Calculated properties

- monoclinic AuCu₃Sn₄ (P2/m): LDA (remark: doubtful: it includes the strain energy of another functional's geometry) formation energy -0.11 eV/atom
- tetragonal TiMoRu₂ (P4/mmm): PET-OMat-S (machine-learned potential) formation energy -0.27 eV/atom
- GaSbSe₃, 2D slab: MS2 formation energy -0.33 eV/atom
- monoclinic ordered Mg₀.₅CdHg₀.₅CuO₃ (Cm): PBEsol formation energy -0.93 eV/atom
- tetragonal CoNiAl₂ (P4/mmm): optB86b-vdW (remark: doubtful: it includes the strain energy of another functional's geometry) formation energy -0.63 eV/atom
- monoclinic ZrSi₂CGe₂ (Cm): PBE formation energy 0.12 eV/atom
- 14H-silicon carbide (P3m1): LDA formation energy -0.26 eV/atom; vs measured: SiC (3C, F-43m): formation enthalpy -64 kJ/mol, or -0.332 eV/atom
- tetragonal BaTiO₂Te (I4mm): PBE (remark: doubtful: it includes the strain energy of another functional's geometry) formation energy -2.07 eV/atom
- orthorhombic HgSi₄ (Fmmm): PET-OMAD-S (machine-learned potential) formation energy 0.27 eV/atom
- monoclinic ordered W₀.₅Mo₀.₅Ge₀.₇₅Si₁.₂₅ (Pm): MACE-MPA-0 (machine-learned potential) formation energy -0.27 eV/atom
- tetragonal Sc₂InN₃ (P4/mmm): AM05 (remark: doubtful: it includes the strain energy of another functional's geometry) formation energy -1.42 eV/atom
- tetragonal RbBaInP₂ (P-4m2): PBEsol formation energy -0.29 eV/atom
- HfSiO4 (I-4m2): LDA formation energy -3.37 eV/atom; vs measured: HfSiO4 (hafnon (zircon structure), I41/amd): formation enthalpy -2050.6 kJ/mol (298 K, drop solution calorimetry)
- monoclinic AgCrSnS₄ (P2/m): PET-OMat-S (machine-learned potential) formation energy -0.44 eV/atom
- tetragonal PbZnSSe (P4/mmm): AM05 formation energy -0.30 eV/atom
- cubic ScPb₂AsO₆ (Fm-3m): LDA (remark: doubtful: it includes the strain energy of another functional's geometry) formation energy -1.97 eV/atom
- BaInAs (P3m1): PBEsol formation energy -0.71 eV/atom
- cubic Na₂KBiF₆ (Fm-3m): PET-MAD-S 1.6 (machine-learned potential) formation energy -2.55 eV/atom
- GaIn2B3Sb6 (P3m1): r2SCAN formation energy 0.32 eV/atom
- orthorhombic samarium manganite: PBE+U formation energy -3.00 eV/atom
- tetragonal La₂FeAlO₆ (P4/mmm): WC (remark: doubtful: it includes the strain energy of another functional's geometry) formation energy -2.85 eV/atom
- trigonal YCuOTe (P3m1): PBEsol formation energy -1.57 eV/atom
- Ta3WC4 (C2/m), C2/m order with 46% unlike pairs: LDA formation energy -0.46 eV/atom
- hexagonal SnWTe₄ (P-6m2): LDA formation energy 0.06 eV/atom
- tetragonal MnP₂F₁₂ (I-42d): PBE+U formation energy -2.93 eV/atom
- monoclinic ZrPtS₄ (C2/m): PBE+D3(BJ) formation energy -0.95 eV/atom
- CuInSn2O6 (R3): AM05 (remark: doubtful: it includes the strain energy of another functional's geometry) formation energy -1.32 eV/atom
- tetragonal LiScFe₂O₄ (P4/mmm): AM05 (remark: doubtful: it includes the strain energy of another functional's geometry) formation energy -1.80 eV/atom
- monoclinic TaNbCN (Cm): LDA (remark: doubtful: it includes the strain energy of another functional's geometry) formation energy -1.19 eV/atom
- AgSnAs (P42/mmc): LDA (remark: doubtful: it includes the strain energy of another functional's geometry) formation energy 0.31 eV/atom
- Sn2PNCl2, sheet: PBEsol+D3(BJ) (remark: doubtful: it includes the strain energy of another functional's geometry) formation energy -0.20 eV/atom
- MnLi (Pm-3m): LDA (remark: doubtful: it includes the strain energy of another functional's geometry) formation energy 0.83 eV/atom